Calculated properties

| crystal | symmetry | system | functional | remark | result |
|---|---|---|---|---|---|
| diamond cubic Si | Fd-3m | Sb on Si's site next to Zn on Si's site, charge 0, spin 1/2, about Cs symmetry, nucleus: Si with 4 Si at 2.36 to 2.37 Å, 2.36 Å from the atom with the most spin, mean of 2 alike | r²SCAN on HSE06 geometries | probably depends on the cell's size; the isotropic part lacks core polarization | Si-29 contact hyperfine constant -8.23 MHz; axial spin-dipolar term b of the ²⁹Si A-tensor (A∥ = a_iso + 2b) -4.27 MHz |
| SnNi₂Zr₂ | P4/mbm | - | HSE06 | not checked against measurements; the lattice has imaginary phonons at 295 K in one or more functionals | AFS (sum of spin-up and spin-down) 17.0 Å⁻²; average Fermi velocity 5.60 ×10⁵ m/s; g(EF), electronic density of states per atom at the Fermi level 0.339 states/(eV atom) |
| monoclinic Hf₀.₅Zr₀.₅O₂, space group P21/c, doped with aluminum (12.5% of cation sites) and containing 3.12% compensating oxygen vacancies | - | clamped to the polar phase's (111) plane at 0% biaxial strain, in its own lowest orientation, one quasi-random Hf14Zr14Al4O62 cell | PBEsol | not checked against measurements | shortest pseudocubic lattice parameter 5.045 Å; middle pseudocubic lattice parameter 5.103 Å; longest pseudocubic axis 5.362 Å |
| methylated amorphous SiO2 (a model of SiOCH), with 2.8 Si-CH3 and 1.4 OH per nm² | - | reaction O-H* + HfCp(OMe)3 → O-Hf(OMe)3* + CpH (HfCp(OMe)3 = (cyclopentadienyl)trimethoxohafnium), 1.45 nm² cell | HSE06-D3(BJ)//r²SCAN+rVV10 | not checked against measurements; one patch of a glass that a learned potential made; the slab may have a lower form | ΔE, separated reactants → adsorbed products -0.65 eV; reaction energy between isolated reactants and isolated products -0.36 eV; reaction energy from the separated reactants to the separated products, with the surface annealed -0.81 eV; by-product desorption energy 0.29 eV |
| a-Si₃N₄ with 4.3 NH₂/nm² and 4.3 NH/nm² | - | (cyclopentadienyl)tris(dimethylamido)hafnium adsorbed on a full inhibitor layer of butyltrihydroxysilane (bound by Si(nBu)(OH)3 + NH2* → SiC4H11O3* + NH3; 3.4 per nm²), less one molecule per cell,, 1.16 nm² cell | rev-vdW-DF2//r²SCAN+rVV10 | not checked against measurements; one patch of a glass that a learned potential made; the reference layer relaxed to a lower form; the slab has a lower form | E_ads of the molecule (negative = bound) -1.12 eV |
| amorphous multicomponent oxide with In, Ga and Zn cations in a mole ratio of 5:1:3 | - | O atom (bonded to 3 In and 1 Zn; 2.98 Å from the defect) at an O vacancy holding two H (charge 0; as two H on metals; the missing O was bonded to 2 In and 1 Zn; nearest metals In at 2.1 Å, In at 2.1 Å, Zn at 2.2 Å, In at 3.2 Å and Zn at 3.2 Å) | LAK on r²SCAN geometries | such values missed their lab check; a learned potential made the glass; the sign means little, as η is near 1 | C_Q (e²qQ/h) of ¹⁷O 1.99 MHz |
| hydroxylated m-HfO₂(-111) with terminal and bridging OH coverages of 2.3 and 2.3 nm⁻² | - | C atom (bonded to 3 H and Si; one of 2 alike) of intact adsorbed SiMe2(NMe2)2, coverage 0.76 per nm² | r²SCAN+rVV10 | - | r(C-H) 1.09 Å; r(C-Si) 1.86 Å; height relative to the topmost heavy atom of the surface before adsorption 2.4 Å |
| an O vacancy near the interface of Al2O3 on Si(001) | - | 0.2 Å into the amorphous Al2O3 from interface 1, the upper (001) face of Si against Al2O3, total charge 0, reaction: among the atoms of the O vacancy + H2, a step that breaks Si-Si, Al-O, O-Al, O-Al and H-H and forms Si-H, Si-H, Si-H and Al-H | HISS | one path at one site in one model; a more direct path may be much lower; not checked against measurements | relative energy of the transition state (zero: separated neutral site and H₂ gas molecule) 2.19 eV |
| Mo(110) bearing 0.9 terrace F per nm² | - | etch step *Mo + *F → MoF(g) (the Mo is an adatom, and takes F from the terrace), 1.12 nm² cell | RPBE//r²SCAN+rVV10 | not checked against measurements; the open-shell product is less sure | ΔE_rxn (to separated products) 4.35 eV; E_des of the gaseous product 4.29 eV; desorption energy of the gas-phase product from its most stable adsorbed configuration found 4.77 eV |
| clean (0001) surface of ruthenium | - | (benzene)(1,3-cyclohexadiene)ruthenium adsorbed on a full inhibitor layer of bis(dimethylamino)dimethylsilane (bound by SiMe2(NMe2)2 → SiC6H17N2* + ½ H2; 1.9 per nm²), less one molecule per cell,, 1.57 nm² cell, gas at 10 Pa | transition-state theory on r²SCAN+rVV10 | not checked against measurements; with estimated vibrations | log₁₀ of the equilibrium fractional surface coverage of the undissociated molecule at 250 °C, reactions excluded 0.0 |
| sphalerite-type AlN with Sc occupying 16.7% of the cation sublattice | - | stress-free, one quasi-random Al40Sc8N48 cell | r2SCAN | not checked against measurements | energy relative to the wurtzite-type (B4) structure 95.2 meV per formula unit |
| amorphous multicomponent oxide with In, Ga and Zn cations in a mole ratio of 1:3:2 | - | Ga atom (bonded to 4 O at 1.77 to 1.89 Å), defect-free, quenched sample 5 | r²SCAN with semicore states | such values missed their lab check; a learned potential made the glass | NQCC C_Q for Ga-71 -21.5 MHz |